Computed values

When CaAg₂SiS₄ [I4̄2m] is calculated with GGA-PBEsol, the Debye temperature derived from elastic moduli is 196.8 K.
We ran r2SCAN meta-GGA on HfSi₄C₅ [Cm] (cell parameters taken from GeSi₄C₅) and found that its theoretical E_gap is 0.00 eV.
When Ba4N2HCl [R-3m] (on the lattice of Sr4N2HCl) is calculated with r2SCAN meta-GGA, the lowest optical-branch frequency at the BZ center (negative for an imaginary mode) is 37.71 cm^-1.
We ran HSEsol on titanium tantalum silicide (TiTa₃Si₂) [Fmm2] and found that its theoretical E_gap is 0.00 eV.